DFT results

Calculations on an O atom (bonded to 1 In and 3 Zn; 2.57 Å from the defect) at an O vacancy (charge 0; the missing O was bonded to 2 In and 1 Zn; nearest metals Zn at 1.7 Å, In at 1.9 Å, In at 2.4 Å, Zn at 2.9 Å and Zn at 3.1 Å) in amorphous phase of InGaZnO4 (270 K/ps quench) with HSE06 on r²SCAN geometries (remark: such values missed their lab check; a learned potential made the glass) yield a nuclear quadrupole coupling constant C_Q of ¹⁷O of -2.90 MHz.
Calculations on an O atom (bonded to 1 In and 3 Zn; 2.91 Å from the defect) at an O vacancy holding one H (charge -1; as H on metal; the missing O was bonded to 3 In; nearest metals In at 1.8 Å, In at 2.0 Å, In at 2.5 Å, Zn at 2.6 Å and In at 3.6 Å) in non-crystalline In–Ga–Zn oxide with [In]:[Ga]:[Zn] = 3:1:1 with LAK on r²SCAN geometries (remark: such values missed their lab check; a learned potential made the glass; metals trap two of the electrons, and in HSE06 such forms are almost never as stable as charge +1) yield a nuclear quadrupole coupling constant C_Q of ¹⁷O of 3.48 MHz.